DFT results

Eu2Au4AgSn3 (P-4m2, No. 115); GGA-PBEsol; heat of formation -0.54 eV/atom
MoPt4 (I4/mmm, No. 139); GGA-PBEsol; heat of formation -0.21 eV/atom
Mg2BeCd2HgTe6 (Pm); LDA (remark: doubtful: it includes the strain energy of another functional's geometry); heat of formation -0.44 eV/atom
Cs2CaMnF6 (P4/mmm, No. 123); PBE+U; heat of formation -3.38 eV/atom
Sr2BiTaO6 (Amm2, No. 38); r²SCAN; heat of formation -2.64 eV/atom
LaBiO4 (C2/c, No. 15); GGA-PBEsol; heat of formation -2.08 eV/atom
YPtPO (P4/nmm, No. 129); r²SCAN; heat of formation -2.06 eV/atom
Hf5FeAg4 (P4/mmm); r²SCAN (remark: doubtful: it includes the strain energy of another functional's geometry); heat of formation 0.04 eV/atom